According to r2SCAN, interstitial N at the Σ9(221)[1-10] STGB in CsCl-type RuAl (number of solute atoms per unit GB area = 3.75 nm⁻²) has a minimum N–Al separation of 1.90 Å, a minimum N–Ru separation of 1.99 Å, a QTAIM (Bader) atomic charge of the N solute of -1.68 e and an extra boundary-normal displacement of the grains compared with the clean boundary (positive = expansion) of 0.21 Å.

At the r2SCAN level, the F-N pair (F off-centre on a vacant Al site and interstitial N) in Al (space group Fm-3m) (108-site supercell, 2.72 Å apart, sharing no host neighbours, F beside 3 Al, N beside 3 Al) shows a d_min(N-Al) of 1.81 Å.